Simulation summary

[rev-vdW-DF2] reaction HMe-amd* → Me-amd* + H* on Co(0001), HMe-amd: N,N'-dimethylacetamidine, Me-amd: N,N'-dimethylacetamidinate (remark: not checked against measurements): reaction energy (each species adsorbed separately) = -0.41 eV
[ωB97X-D3(BJ)] gaseous PdCp2, name: bis(cyclopentadienyl)palladium (remark: a ground state's spin is unsure): zero-point energy = 4.534 eV
[r²SCAN on r²SCAN+rVV10 geometries] amorphous InGaZnO4 with 6.9 OH per nm², Ta atom (in C6H19N3OTa; bonded to O and 3 N, and to 2 O of the surface) of the adsorbed product of the step O-Ta(NMe2)4* + H2O → O-Ta(NMe2)3(OH)* + HNMe2 (earlier: Ta(NMe2)5 binds at O-H and loses NMe2 as HNMe2), coverage 0.86 per nm² (remark: one small patch, and a learned potential made the glass; the surface is metastable, as it has a lower form; the product may have lower forms): Bader charge of Ta (ground state) = 2.78 e, Bader charge of Ta (with the core hole, counting its charge) = 2.55 e, adsorbate's gain of Bader electrons with the core hole (which overstates the charge transfer) = 0.39
[CCSD(T)//ωB97X-D3(BJ)] gas-phase reaction WCl5I + HI → WCl4I2 + HCl (remark: the same calculation in ωB97M-V missed its lab check on activation energies; its basis overbinds saddles with such heavy atoms, so the barrier is probably too low): activation enthalpy at 298 K (from separated reactants, singlet path) = 103.7 kJ/mol